Computed values

When the gas-phase dissociative electron attachment e⁻ + SiMe2(SiMe3) → SiMe(SiMe3) + CH3⁻ is calculated with r2SCAN-D4//ωB97X-D3(BJ) (remark: not checked against measurements), the thermodynamic energy threshold E_thr at 0 K is 3.17 eV. When dissociative electron attachment to gas-phase YOCl yielding O⁻ and YCl is calculated with PBE0-D3(BJ)//ωB97X-D3(BJ) (remark: not checked against measurements), the thermodynamic energy threshold E_thr at 0 K is 5.29 eV. When dissociative electron attachment to gas-phase RuBr₂ yielding Br⁻ and RuBr is calculated with B2GP-PLYP-D3(BJ)//ωB97X-D3(BJ) (remark: not checked against measurements), the thermodynamic energy threshold E_thr at 0 K is 0.07 eV. When the gas-phase ion-pair formation e⁻ + GeCl3(OPh) → GeCl2(OPh)⁺ + Cl⁻ + e⁻ is calculated with PBE0-D3(BJ)//ωB97X-D3(BJ) (remark: not checked against measurements), the thermodynamic energy threshold E_thr at 0 K is 8.26 eV.